crystal & space group & functional & net spin moment [μB per atom] \\
\hline
NaCrBr4 & C2/m & r2SCAN+U+rVV10 & 0.50 \\
MnCaK2I6 & R-3 & r2SCAN+U+rVV10 & 0.00 \\